Calculated properties

crystal  symmetry  case  functional  remark  result  experiment
Hf1 N2 Zr1  R-3m, no. 166  -  PBEsol  -  enthalpy of formation -1.97 eV atom⁻¹  -
Nb7 Ta1  I4/mmm, no. 139  -  HSE06  -  density of states N(E) averaged over approximately E_F ± 0.2 eV 1.174 states/eV per atom; isotropic shear modulus μ (Hill approximation) 27.66 GPa; Young's modulus (Voigt–Reuss–Hill average) 79.05 GPa; single-crystal elastic constant C11 215.1 GPa; single-crystal elastic constant C12 196.1 GPa; single-crystal elastic constant C13 145.2 GPa  -
Re1 V8  I4/mmm, no. 139  -  PET-OMat-S (machine-learned potential)  -  V/N 13.6 Å³ per atom  -
Co1 Ge1 Sr2  R3m, no. 160  -1% uniaxial strain along [0001]  r²SCAN  -  density of states N(E) averaged over approximately E_F ± 0.2 eV 1.002 states/eV per atom; elastic strain energy 0.459 meV/atom; uniaxial stress (tension positive) -0.441 GPa  -
S1 Sn5 Te4  R-3m, no. 166  at 8 GPa  optB88-vdW  -  computed bandgap 0.00 eV  -
ilmenite-type ZnSnO3  R-3  -1% uniaxial strain along [0001]  CHGNet 0.3.0 (machine-learned potential)  -  elastic strain energy 0.346 meV/atom; uniaxial stress (tension positive) -0.934 GPa  -
C1 N5 Nb1 Ti1 W4  Pm, no. 6  -  MACE-MPA-0 (machine-learned potential)  -  isotropic shear modulus μ (Hill approximation) 141.3 GPa; Young's modulus (Voigt–Reuss–Hill average) 375.0 GPa; ν_H 0.327; polycrystalline longitudinal sound velocity 6.461 km/s; transverse sound velocity v_t of the polycrystalline aggregate 3.276 km/s; Θ_D (elastic) 506.2 K  -
Br1 Li6 O5 P1  F-43m, no. 216  -  LDA  -  computed minimum direct band gap 5.324 eV  -
Ba2 Nb1 O6 Ta1  P4/mmm, no. 123  -  r²SCAN  -  computed bandgap 0.00 eV  -
As1 B2 Ga2 N3  R3m, no. 160  -  r2SCAN+rVV10  -  ρ_calc 5.391 g cm⁻³; mean nearest-neighbour (NN) spacing 1.754 Å; length of lattice vector a 2.774 Å; lattice constant c 38.56 Å; average As-site bond length (first coordination sphere) 2.442 Å  -
α-silicon nitride  P31c, no. 159  -  HSE06+BSE  -  refractive index at 589 nm including excitonic effects 2.096  refractive index = 2.1 (α, single crystal)
B4 Ni7 Pt1  Cmm2, no. 35  -  OFR2  -  density of states N(E) averaged over approximately E_F ± 0.4 eV 0.639 states/eV per atom  -
Cd1 Cs4 Mg1 Pb2  C2/m, no. 12  -  HSE06  -  computed minimum direct band gap 0.536 eV  -
Mo2 Pt1 Se4 Te2  P-6m2, no. 187  -  SCAN+rVV10  -  V/N 22.7 Å³ per atom  -
Bi3 O2 Se3  I4/mmm, no. 139  at 6 GPa  SevenNet-0+D3(BJ) (machine-learned potential)  -  V/N 20.2 Å³ per atom  -
C3 Si2 V1  Cmc2_1, no. 36  -  TM  doubtful: it includes the strain energy of another functional's geometry  enthalpy of formation -0.03 eV atom⁻¹  -
Mg2ZnCdO4  P-1  -  HSE06  -  E_onset (α = 10 μm⁻¹) 4.454 eV; reflectance at 589 nm 9.971 %; index of refraction at 589 nm 1.923; imaginary refractive index (589 nm) 0.000; index of refraction at 193 nm 2.112; imaginary refractive index (193 nm) 0.496  -
Ni1 Rh2  P-3m1, no. 164  -  LDA  -  density of states N(E) averaged over approximately E_F ± 0.2 eV 1.657 states/eV per atom; average Fermi velocity 3.377 10⁵ m/s; spin polarization around the Fermi energy -12.75 %; maximum site-projected spin moment 0.376 μ_B  -
Sc3Ga2N5  I-4m2  -2.4% biaxial strain in the (001) plane  PBEsol  -  m_e* 0.86 m0  -
Bi4 Se8 Si1  F-43m, no. 216  -  SevenNet-0 (machine-learned potential)  -  isotropic shear modulus μ (Hill approximation) 3.95 GPa; Young's modulus (Voigt–Reuss–Hill average) 11.26 GPa; single-crystal elastic constant C11 29.30 GPa; single-crystal elastic constant C12 22.45 GPa; single-crystal elastic constant C44 4.35 GPa; ν_H 0.424  -
B20 chromium monosilicide  -  -  M06-SX  -  density of states N(E) averaged over approximately E_F ± 0.2 eV 0.345 states/eV per atom  -
Cd7 Hg1 Se7 Te1  P3m1, no. 156  -  PBEsol  -  computed bandgap 0.00 eV  -
Co2 Cu1 Ti3  P4/mmm, no. 123  -  LDA  -  V/N 12.7 Å³ per atom  -
Al1 Co4 Ti5  P4/mmm, no. 123  -  r²SCAN  doubtful: it relaxed to a cell whose proportions differ from the given one's by over 8%  net magnetization 0.48 μB/atom  -